Computed values

Within r2SCAN, HfZrC2 (space group R-3m) is found to have a principal component of the electric field gradient at the hafnium site of 0.30 ×10²¹ V/m², an electric field gradient asymmetry η at the hafnium nucleus of 0.00, a modulus of the hafnium nuclear quadrupole coupling e²Qq/h of 24.3 MHz, a highest Hf NQR frequency of 5.20 MHz, a principal component of the electric field gradient at the zirconium site of -0.13 ×10²¹ V/m² and an electric field gradient asymmetry η at the zirconium nucleus of 0.00.

orthorhombic Fe3Ir (space group Immm) was studied in r2SCAN, where its PDOS(EF) of iron 3d orbitals per eV per atom of Fe equals 0.32 and its PDOS(EF) of iridium 5d orbitals per eV per atom of Ir equals 0.33.

tetragonal Rh5Ga4Sn (space group P4/mmm) was studied in r2SCAN, where its ε″ (interband, 3 eV) equals 12 and its ε″ (interband, 5 eV) equals 5.4.

Within r2SCAN, La2Au12Al7 (space group P-6) is found to have a Fermi-level density of states g(EF) in the presence of SOC of 0.38 per eV per atom.

monoclinic Zn3PBr2F (space group Pm) was studied in r2SCAN+rVV10, where its electron density-of-states effective mass equals 0.27 m₀, its Nc at 300 K equals 3.6e+18 cm⁻³, its gap to the next-higher conduction band equals 1.11 eV, its effective mass (holes) equals 0.47 m₀, its m*_DOS,h equals 0.96 m₀ and its Nv at 300 K equals 2.4e+19 cm⁻³.

monoclinic RbHC4O4Cl6 (space group C2/c) was studied in r2SCAN+rVV10 shifted to the HSE06 gap, where its direct absorption edge (α = 1 μm⁻¹) equals 6.04 eV, its theoretical onset energy in excess of the band gap Eg equals 0.14 eV, its direct absorption edge (α = 10 μm⁻¹) equals 6.62 eV, its linear absorption coefficient (direct transitions, 589 nm) equals 0.00 per μm and its ideal solar cell efficiency for a 0.5 μm thick absorber with direct absorption only equals 0.0 %.

Within r2SCAN, tetragonal Sc3Ga2 (space group P4/mbm) is found to have an ωp of 2.33 eV, an rms band velocity at the Fermi level of 2.59 ×10⁵ m/s, a product of resistivity and mean free path of 24.7 ×10⁻¹⁶ Ω m², a min. plasma freq. of 1.85 eV, a largest principal plasma frequency of 3.08 eV and a resistivity × MFP along the best axis of 14.0 ×10⁻¹⁶ Ω m².

Within r2SCAN, Sc4IrCu2Al (space group R-3m) (remark: metallic, and in good metals electrons carry most of the heat) is found to have a Pugh's ratio B/G of 2.23, a speed of longitudinal sound waves of 5.21 km/s, a speed of sound (transverse waves) of 2.76 km/s, a mean sound speed of 3.08 km/s, a θD of 353 K and a κL,min of 0.88 W/(m K).

The 193Ir Mössbauer spectrum of tetragonal CaIrPtGe2 (space group P4/nmm) was studied in r2SCAN, where its isomeric shift of iridium referred to Ir metal equals -0.55 mm/s.

orthorhombic Rb2NiMnS4 (space group Fddd) was studied in r2SCAN+rVV10, where its maximum integrated spin magnetization within an atomic sphere equals 2.73 Bohr magnetons.

tetragonal ordered MgSn0.5Si0.5N2 (space group I-42m) was studied in r2SCAN + SOC, where its valence-band spin splitting Δv equals 0.00 meV and its conduction band spin-splitting energy equals 0.00 meV.

Within r2SCAN+U, rhombohedral SrFeSn(PO4)3 (space group R-3) is found to have a Fe spin moment magnitude (with SOC) of 4.08 Bohr magnetons.